First-principles data

- Ti2NbAl3 (space group P-6m2): vdW-DF3-opt1 density of states within about 0.2 eV of the Fermi level 1.110 states/eV per atom
- Pb2SnZnSe4 (space group Pm): PBE0 calculated smallest direct gap 2.678 eV
- Ca2SbBr (space group P4/mmm): r²SCAN mean electron mass 0.18 m_e
- CaMoAsO6 (space group P312), constrained to the BaMoAsO6 lattice: HSE (remark: without LO-TO splitting) top optical phonon 719 cm-1
- HfPdGe (space group Pnma): r²SCAN energy of formation -0.87 eV/atom
- NaScGeBr3Cl3 (space group P1): GGA-PBEsol energy of formation -1.57 eV/atom
- YFI2 (space group P6_3/mmc), (11-20) in-plane biaxial strain of +1.5%: vdW-DF lowest optical phonon at the zone centre (negative if imaginary) 21.39 cm⁻¹
- Mg6Se5O (space group P31m): GGA-PBEsol transverse speed of sound in a polycrystal 2.215 km/s, elastic Debye temperature 261.4 K
- YTl2BiSe3S (space group Pm): GGA-PBEsol volume 27.7 Å³/atom
- Zr2Mo2CN3 (space group Cmmm): PBEsol+SOC density of states within about 0.2 eV of the Fermi level 0.508 states/eV per atom
- Lu2AlSn3O6 (space group C2/m): GGA-PBEsol calculated band gap 0.00 eV
- ordered K0.5Na0.5TlO (space group Cm): r²SCAN+D3(BJ)-ATM hole mass (harmonic mean over directions) 1.450 m_e
- LuPd4In (space group F-43m), on the lattice of LuCu4In: r²SCAN density of states within about 0.2 eV of the Fermi level 0.467 states/eV per atom
- ordered PbSe0.2Te0.8 (space group R-3m): SevenNet-0 (machine-learned potential) (remark: without LO-TO splitting) top optical phonon 125 cm-1
- anti-ThCr2Si2-type La2BiO2, (001) in-plane biaxial strain of +0.8%: HSE density of states within about 0.2 eV of the Fermi level 0.130 states/eV per atom, energy relative to the unstrained cell 1.356 meV/atom, mean in-plane stress, positive in tension 1.118 GPa
- MgLaGe2 (space group P4/mmm): rev-vdW-DF2 volume 22.8 Å³/atom
- NaCoF6 (space group R-3), constrained to the NaIrF6 lattice: SCAN+rVV10 net moment 0.25 μB/atom
- Mn2Sn (space group P4/nmm): HSE (remark: doubtful) energy of formation -0.03 eV/atom
- Sr2SbCl (space group R-3m): HSE density 3.918 g/cm³, mean distance to the nearest neighbour 3.255 Å, lattice constant a 4.763 Å, lattice constant c 21.52 Å, mean distance from the Sb site to its 6 nearest neighbours 3.227 Å
- Ti2RhPtAl2 (space group P-6m2): HSE calculated band gap 0.00 eV
- ordered YNaSTe0.5Se0.5 (space group Amm2): MACE-MPA-0 (machine-learned potential) volume 25.5 Å³/atom
- NaLiSc2Te4 (space group I-4): GGA-PBEsol elastic constant C13 21.24 GPa, elastic constant C33 21.65 GPa, elastic constant C44 5.39 GPa, Poisson's ratio (Hill average) 0.423, longitudinal speed of sound in a polycrystal 2.705 km/s, transverse speed of sound in a polycrystal 0.986 km/s
- beta-silver tetraiodocadmate (space group I-42m), (100) in-plane biaxial strain of -1.2%: r²SCAN lattice constant c 12.56 Å, density 5.185 g/cm³, mean distance to the nearest neighbour 2.826 Å, shortest distance from Ag to its first shell of neighbours 2.841 Å, longest distance from Ag to its first shell of neighbours 2.844 Å, strain normal to the (100) plane 1.625 %
- CdPb3S3Se (space group Pmmm): HSEsol volume 24.8 Å³/atom
- silver aluminum ditelluride (AgAlTe2) (space group P-4m2): HSE bulk modulus 46 GPa
- ordered Ba0.5Sr0.5TeO3 (space group R-3): HSE elastic constant C13 28.83 GPa, elastic constant C33 51.32 GPa, elastic constant C44 15.61 GPa, Poisson's ratio (Hill average) 0.302, longitudinal speed of sound in a polycrystal 3.904 km/s, transverse speed of sound in a polycrystal 2.078 km/s
- Pb2TiNbO6 (space group P4/mmm), (001) in-plane biaxial strain of -1%: HISS density of states within about 0.2 eV of the Fermi level 0.193 states/eV per atom, energy relative to the unstrained cell 3.370 meV/atom, mean in-plane stress, positive in tension -4.269 GPa
- ordered Mg0.8Hg0.2S (space group R3m): GGA-PBEsol (remark: doubtful) mean electronic relative permittivity 5.028, mean lattice thermal conductivity at 300 K 5.723 W/(m K), lattice thermal conductivity across the c axis at 300 K 8.063 W/(m K), lattice thermal conductivity along the c axis at 300 K 1.044 W/(m K), mean lattice thermal conductivity at 300 K with a single isotope of each element 5.884 W/(m K), long-wavelength refractive index (mean over directions) 2.242
- Sn3Se4Te2 (space group P-3m1), uniaxial strain ε = -0.8% along [11-20]: HSE06+D3(BJ) volume 26.2 Å³/atom
- LaLi4In (space group Cmmm): r²SCAN energy of formation -0.19 eV/atom
- hexagonal trisodium phosphide (space group P6_3/mmc): LDA (VWN) calculated band gap 0.38 eV
- double perovskite LiLa2NbO6, [001]–[010] shear strain: +4.5%: BEEF-vdW energy relative to the unstrained cell 5.216 meV/atom, shear stress 2.788 GPa